Q: What does r²SCAN give for La23GdO32Cl8 (P4mm)?
A: The heat of formation is -3.55 eV per atom.

Q: What does r²SCAN give for Ca3Sc8ThO16 (Pm)?
A: The net magnetic moment μ is 0.00 μB per atom.

Task: estimate the r2SCAN+rVV10 result for RbPbCl3 (Pnma).
Answer: bulk modulus B 22 GPa

Task: estimate the r²SCAN result for NaTa11B4Bi2 (Pmmn).
Answer: net magnetic moment μ 0.00 μB per atom

Task: estimate the r²SCAN result for PbHf15O32 (P1).
Answer: bulk modulus B 197 GPa

Q: What does r²SCAN give for Sc8C3O6 (P-31m)?
A: The ρ_calc is 3.90 g/cm3, the formation energy with respect to competing phases is 65 meV atom⁻¹ and the cohesion energy is 6.83 eV per atom.

Task: estimate the r²SCAN result for a (2 2 1) slab of B2 YIr.
Answer: surface energy γ 1.69 J/m^2

Q: What does the study of adsorption in HSE06 (starting from r2SCAN's structures) give for a (0001) slab of Hf2CSb2 (P-3m1)?
A: The DFT-HSE06 adsorption energy of atomic hydrogen is 0.72 eV.

Task: estimate the r²SCAN result for Ta6N5 (R-3m).
Answer: volume per atom 11.4 Å³ per atom

Q: What does RPBE give for a (0 1 0) slab of Pd7RhS8 (Pm) (slab: large)?
A: The OH adsorption energy (RPBE) is 1.13 eV, the OOH adsorption energy (RPBE) is 4.55 eV and the DFT-RPBE adsorption energy of OH relative to that of OOH is -3.43 eV.

Q: What does RPBE give for a (1 0 0) slab of Ba4ZnO (Cmcm)?
A: The RPBE ΔE_ads(*N) is -1.01 eV.

Task: estimate the r2SCAN+rVV10 result for Gd3IrTe2 (I4/mmm).
Answer: ρ_calc 9.06 g/cm3, cohesion energy 5.53 eV per atom and total DOS at the Fermi energy 0.519 per eV per atom

Q: What does r²SCAN give for the (001) surface of KY2Bi20Cu12O24Se10 (P4mm) (remark: on the K side of (001), with the saddle 0.20 eV below the gas)?
A: The activation barrier Ea for dissociative adsorption of CO2(g) calculated with the r2SCAN functional is 0.00 eV.

Q: What does r2SCAN+rVV10 give for PbY7Bi8Te24 (R3m)?
A: The ρ_calc is 6.59 g/cm3, the formation energy with respect to competing phases is 52 meV atom⁻¹, the cohesion energy is 3.69 eV per atom and the total DOS at the Fermi energy is 0.16 per eV per atom.

Task: estimate the r²SCAN result for TiTa(PO4)3 (R-3).
Answer: volume per atom 13.9 Å³ per atom

Q: What does r²SCAN give for CoGa3(BO3)4 (P-1)?
A: The heat of formation is -2.22 eV per atom.